monoclinic In₅GaN₃As₃ [Cm, No. 8] | DFT (LDA) | atomic volume 19.9 A^3/atom
trigonal Sr₂CN₂H₂ [P3̄m1, No. 164] | PET-MAD-S 1.6 (machine-learned potential) | single-crystal elastic constant C44 10.52 GPa | Hill-averaged Poisson ratio 0.323 | v_L (polycrystal) 4.894 km s⁻¹ | S-wave velocity of the polycrystalline material 2.502 km s⁻¹ | Θ_D (elastic) 325.5 K
rhombohedral Na₂Li₂CaBi₂ [R3̄m, No. 166] | HISS | calculated VBM–CBM gap 1.18 eV
rhombohedral FrRb₂Ag₃Sb₂ [R3̄m, No. 166] | DFT-HSE06 | calculated VBM–CBM gap 1.76 eV
monoclinic KAuCdTe₂ [P2/c, No. 13] | DFT-r2SCAN | average Te-site bond length (3 nearest neighbors) 2.800 angstrom
rhombohedral CdAg₄As₂ [R3̄m, No. 166], at the lattice parameters of MgAg₄As₂ | DFT-r2SCAN | calculated VBM–CBM gap 0.00 eV
orthorhombic Li₃UO₄ [Pmmm, No. 47] | PBEsol+U+SOC | largest atomic spin magnetic moment 0.710 μB | max. abs. orbital moment on a single atom 0.979 μB
orthorhombic AgC₆F₅ [Cmcm, No. 63], applied [001]–[100] shear of +3.38% | rev-vdW-DF2 | calculated VBM–CBM gap 2.82 eV